First-principles data

r2SCAN on HSE06 geometries gives Y on Hf's site in HfO2 in Pca21 (charge 0, spin 1/2, about C1 symmetry, nucleus: O with 2 Hf at 2.02 to 2.13 Å and 1 Y at 2.43 Å, 2.34 Å from the atom with the most spin) (remark: a lower, rearranged state exists; the defect's images may have set the spin's place; the electron may be partly the host's own; in a test radical the isotropic part was over 25% off the all-electron value) a ¹⁷O A_iso of -55.7 MHz and an A_dip(¹⁷O) (A∥ = A_iso + 2A_dip) of -56.7 MHz.
r2SCAN on HSE06 geometries gives the Cd(Ti) defect in tetragonal STO (charge -1, spin 1/2, about C1 symmetry, nucleus: O with 2 Ti at 1.89 to 2.06 Å and 2 Sr at 2.72 to 2.74 Å, 2.69 Å from the atom with the most spin) (remark: this charge is never the stable one; some of the distortion may be the host's own; in a test radical the isotropic part was over 25% off the all-electron value) a ¹⁷O A_iso of -11.8 MHz and an A_dip(¹⁷O) (A∥ = A_iso + 2A_dip) of -9.76 MHz.
DD-PBE0 on HSE06 geometries predicts that a H(i)-Nb(Zr) pair in baddeleyite (zirconium dioxide) (charge +1, spin 1/2, about C1 symmetry, nucleus: O with 1 Nb at 2.15 Å and 3 Zr at 2.17 to 2.28 Å, 2.15 Å from the atom with the most spin) has a ¹⁷O A_iso of -0.85 MHz, an A_dip(¹⁷O) (A∥ = A_iso + 2A_dip) of -3.06 MHz, an oxygen-17 quadrupole coupling constant (QCC) of 1.03 MHz and a Voronoi spin population of the atom of 0.022 electrons.
HSE06 predicts that Na on Al's site in alpha-Al2O3 in R-3c (charge 0, spin 1, about C1 symmetry, nucleus: O with 3 Al at 1.87 to 1.96 Å and 1 Na at 2.11 Å, with the most spin, mean of 2 alike) has a ¹⁷O A_iso of -25.1 MHz, an A_dip(¹⁷O) (A∥ = A_iso + 2A_dip) of -51.3 MHz, an oxygen-17 quadrupole coupling constant (QCC) of -10.5 MHz, a ηQ of 0.22, a Voronoi spin population of the atom of 0.630 electrons and a s-orbital spin population in the atom's PAW sphere of 0.011 electrons.
DD-PBE0 on HSE06 geometries gives a La(Hf)-Al(Hf) pair in ordered Hf0.5Zr0.5O2 in Pc, monoclinic (polar orthorhombic phase, Hf and Zr in alternate (001) planes, charge -1, spin 1/2, about C1 symmetry, nucleus: O with 2 Hf at 2.05 to 2.13 Å and 1 Zr at 2.17 Å, 4.86 Å from the atom with the most spin) (remark: this charge is never the stable one) a ¹⁷O A_iso of -3.54 MHz, an A_dip(¹⁷O) (A∥ = A_iso + 2A_dip) of -3.50 MHz, an oxygen-17 quadrupole coupling constant (QCC) of 1.26 MHz and a Voronoi spin population of the atom of 0.020 electrons.
DD-PBE0 on HSE06 geometries gives a S(O)-C(Si) pair in low quartz (silica) (charge +1, spin 1/2, about C1 symmetry, nucleus: O with 2 Si at 1.61 Å, 3.17 Å from the atom with the most spin) a ¹⁷O A_iso of -7.71 MHz, an A_dip(¹⁷O) (A∥ = A_iso + 2A_dip) of -1.97 MHz, an oxygen-17 quadrupole coupling constant (QCC) of -5.45 MHz and a Voronoi spin population of the atom of 0.016 electrons.
HSE06 predicts that an O(i)-Ti(Ga) pair in monoclinic gallium(III) oxide (charge 0, spin 1/2, on the Ga site with 6 O at a mean 2.00 Å, about C1 symmetry, nucleus: O with 2 Ga at 1.88 to 1.94 Å, 1 Ti at 1.95 Å and 1 O at 1.97 Å, 1.97 Å from the atom with the most spin) (remark: this charge is never the stable one) has a ¹⁷O A_iso of -61.5 MHz, an A_dip(¹⁷O) (A∥ = A_iso + 2A_dip) of -54.9 MHz, an oxygen-17 quadrupole coupling constant (QCC) of -2.27 MHz, a ηQ of 0.66, a Voronoi spin population of the atom of 0.309 electrons and a s-orbital spin population in the atom's PAW sphere of 0.009 electrons.